Computed values

Calculations on Al on C's site next to interstitial H in C (space group Fd-3m) (charge 0, Cs symmetry, local vibrational mode: the highest of 2, an asymmetric C-H-Al stretch) with RPBE at r²SCAN's lattice yield a harmonic wavenumber of 2663 cm-1.
With RPBE//rev-vdW-DF2, we obtain for the reaction NH2NH* → NHNH* + H* on Ru(0001) precovered with 9.8 F per nm² (1.02 nm² cell) (remark: not checked against measurements) a reaction energy (each species adsorbed separately) of 1.07 eV.
With rev-vdW-DF2 on r²SCAN+rVV10 geometries, we obtain for one Bi atom on suspended single-layer 1H-WSe2 containing one W vacancy (remark: the same calculation in r2SCAN+rVV10 missed its lab check) a binding energy (at its deepest site, against the free atom, positive if bound) of 3.10 eV, an energy relative to the free atom (at the transition state for passing through) of -0.82 eV, an energy relative to an adatom on the pristine sheet (at its deepest site) of -2.77 eV and an energy relative to an adatom on the pristine sheet (at the transition state for passing through) of -0.49 eV.
Calculations on yttrium nickel germanide (YNiGe3) (space group Cmmm) (r2SCAN structure, axes a < c < b) with LAK + Boltzmann transport with a constant relaxation time (remark: the same calculation in r2SCAN missed its lab check on Hall coefficients for a constant mean free path; a component's sign depends on the scattering that is assumed; so anisotropic that a polycrystal's value can lie far from the mean) yield an ordinary weak-field Hall coefficient at 295 K (negative if electron-like) (field along a) of 1.38 ×10⁻¹⁰ m³/C, an ordinary weak-field Hall coefficient at 295 K (negative if electron-like) (field along b) of 2.72 ×10⁻¹⁰ m³/C, an ordinary weak-field Hall coefficient at 295 K (negative if electron-like) (field along c) of 0.720 ×10⁻¹⁰ m³/C and an ordinary weak-field Hall coefficient at 295 K (negative if electron-like) (averaged over directions) of 1.61 ×10⁻¹⁰ m³/C.
Calculations on the Ir_i defect in corundum (Al2O3) (net spin 1 μB at charge +2 and 0 μB at charge +1) with HISS (remark: this method missed its lab check) yield a transition level above valence band (+2/+1) of 5.32 eV and a transition level below conduction band (+2/+1) of 4.12 eV.
Calculations on aqueous Ge-H bond breaking on germanium (GeH(GeH3)2-H cluster) with HF as the etching species (2 further explicit waters, etchant at 1 mol/L, direct path with no adduct) with PBE0-D3(BJ)/SMD//B3LYP-D4 (remark: this method missed its lab check; the change with temperature is unreliable; ωB97M-V's barriers for Ge and SiGe are far above those from measured etch rates) yield a log10 of the Eyring rate per bond in s⁻¹ (80 °C, 1 mol/L of etchant) of -10.3.
Calculations on Ni(CO)4 adsorbed on Ni-terminated δ-Ni2Si(100) (axes b < a < c) with rev-vdW-DF2 (remark: this method missed its lab check; some starts fell apart, so it may be short-lived) yield an adsorption energy (negative if bound) of -2.02 eV and a formation energy (against Ni(s), CH4(g), H2O(g) and H2(g)) of 6.13 eV.
Calculations on a surface Si atom (bonded to 3 Si, and to Si of the adsorbate; 0.3 Å below the adsorbate-free surface's top heavy atom) beside reacted SiH(NMe2)3 (split into C4H13N2Si (on Si) and C2H6N (on Si)) on bare (100)-oriented silicon surface with asymmetric dimers in a primitive (2×2) pattern (coverage 0.85 per nm²) with r²SCAN on r²SCAN+rVV10 geometries (remark: other products may be lower) yield a Bader charge of Si (ground state) of 0.04 e and a Bader charge of Si (with the core hole, counting its charge) of -1.45 e.